Calculations on monoclinic Li₃BiZn₂O₆ (C2/m) with PBEsol, with HSE06's band energies yield an electron momentum scattering time of 25 fs, an electron mobility along the highest-mobility axis (full matrix elements) of 91 cm2/V·s, a HSE06 electron DOS effective mass of 0.49 m0, a product of the electron mobility and the 3/2 power of the relative DOS effective mass of 29 cm2/V·s and an acoustic-phonon resistivity share ρac/ρ for electrons (nearest 5%) of 0.0 %. With r2SCAN+D4, we obtain for rhombohedral LaGaGeI (R3̄m) a V/N of 30 Å³/atom. With DD-r2SCANH with spin-orbit coupling, we obtain for monoclinic SrAl₄O₇ (C2/c) a theoretical VBM–CBM gap of 7.8 eV. Experiment gives SrAl4O7 (C2/c) an optical gap of 5.11 eV (powder, doped with 15% Dy3+, combustion synthesis, UV absorption). With DFT (r2SCAN), we obtain for tetragonal YHgTlPb (P4/mmm) a mass per unit volume of 11.14 g/cm3, a ΔE vs. competing phases of 14 meV atom⁻¹, a cohesive energy of the solid of 2.74 eV atom⁻¹ and a density of states at the Fermi level of 0.48 per eV per atom. With DFT (r2SCAN), we obtain for Ta3Sb (Pm-3n) a minimum over directions of the r2SCAN phonon-limited resistivity ρ at 300 K of 63.54 micro-ohm cm, a resistivity anisotropy ρ_max/ρ_min (r2SCAN) of 1, a ρph(77 K) from Ziman's formula with r2SCAN of 10.96 micro-ohm cm, a phonon-limited temperature coefficient of resistivity α (r2SCAN, 300 K) of 0.355 % per K, a τ_Drude(300 K) of 11.8 fs and an unscreened plasma frequency ωp from the r²SCAN functional of 2.55 eV. Calculations on trigonal CaMg₄B (P3̄m1) (wavelength: 633, thickness: 10) with PBEsol, from the optical spectrum yield an intraband plasma frequency of 4.98 eV. Calculations on rhombohedral Na₄HgSb₂ (R3̄m) with an optimally tuned hybrid with spin-orbit coupling yield a theoretical VBM–CBM gap of 1.4 eV. Calculations on CeRu4P12 (Im-3) with DFT (r2SCAN) yield a formation energy of -0.8 eV atom⁻¹. With HSE06+D3, we obtain for orthorhombic Sr₃Pb₅TeBr₁₄ (Imm2) a magnetization M of 0.0 μB/atom. With DFT (r2SCAN), we obtain for monoclinic Be₂VO₃F₃ (P2₁) a mass per unit volume of 2.57 g/cm3, a ΔE vs. competing phases of 14 meV atom⁻¹ and a cohesive energy of the solid of 5.63 eV atom⁻¹. Calculations on rhombohedral NaGeP (R3m) with r2SCAN+rVV10 yield a V/N of 21 Å³/atom. Calculations on tetragonal KW₂O₆ (P4/mmm) with DFT (r2SCAN) yield a formation energy of -2.3 eV atom⁻¹. With DFT (r2SCAN), we obtain for tetragonal Ca₂MgIn₃ (P4/mmm) a formation energy of -0.4 eV atom⁻¹. Calculations on monoclinic CaGeP₂S₆ (P2₁/c) with r2SCAN+rVV10 yield a magnetization M of 0.0 μB/atom. Calculations on rhombohedral NiSi₈ (R3m) with DFT (r2SCAN) yield a mass per unit volume of 2.90 g/cm3, a ΔE vs. competing phases of 73 meV atom⁻¹, a cohesive energy of the solid of 4.71 eV atom⁻¹ and a density of states at the Fermi level of 0.15 per eV per atom. With DFT (r2SCAN), we obtain for monoclinic CsZnSb (P2₁/c) a V/N of 38 Å³/atom. Calculations on tetragonal RhHg₂ (I4/mmm) with DFT (r2SCAN) yield a formation energy of 0.1 eV atom⁻¹. Experimentally, RhHg2 (P4/mmm) has a formation enthalpy of -13.6 kcal/mol (vapour pressure). Calculations on cubic CsAgPdCl₆ (F4̄3m) with hybrid DFT (HSE06) yield a theoretical VBM–CBM gap of 1.1 eV. With r2SCAN, averaged at 300 K, we obtain for trigonal InGeSbO₆ (P312) a ⟨mh*⟩ of 4.10 m0. Calculations on trigonal PtAu₂Te₆ (P3̄1m) with r2SCAN+rVV10 yield an ωp (maximum over directions) of 6.25 eV and an average in-plane plasma frequency of 5.33 eV. Calculations on C15 CaAl2 (Fd-3m) with DFT (PBEsol) yield a phonon-limited electrical resistivity at 300 K in the lowest-resistivity direction of 10.38 micro-ohm cm, an electrical resistivity anisotropy ratio (max/min) of 1.00, an electron-phonon resistivity at 77 K in the Ziman approximation of 1.06 micro-ohm cm, a phonon-limited TCR at 300 K of 0.39 % per K, a τ_Drude(300 K) of 13.7 fs and a plasma frequency (PBEsol) of 5.87 eV. With a learned potential, harmonic, on a structure that the potential relaxed and DFT didn't, we obtain for monoclinic Cs₃SbSe₄ (P2₁/m) a MLIP-predicted lowest ω_opt(Γ) (< 0 if imaginary) of 23 cm-1, a highest zone-centre mode wavenumber from an ML force field neglecting LO/TO splitting of 278 cm-1, a MLIP-predicted frequency of the softest cell-doubling mode (negative for an unstable mode) of -8 cm-1, a MLIP minimum phonon frequency ω_min (negative if imaginary, otherwise 0) of -8 cm-1 and a maximum phonon frequency (machine-learning potential) of 282 cm-1. Calculations on hexagonal YAgCd (P6̄2m) with DFT (PBEsol) yield a V/N of 22 Å³/atom. With r2SCAN+U+rVV10, we obtain for MgMnBr4 (R-3m) a theoretical Eg^dir of 4.05 eV.